DFT results

* AlN(10-10), with one NH2 on each top Al and one H on each top N, after replacing 6.5 NH2 per nm² by Cl, reaction NH2(surface) + HCl(g) → Cl(surface) + NH3(g), periodic surface cell, 0.93 nm² in area: RPBE//r²SCAN+rVV10 (remark: not checked against measurements) mean ΔE_rxn from zero up to this coverage -0.77 eV, interval-averaged reaction energy (coverage from 4.3/nm² to the current coverage) -0.40 eV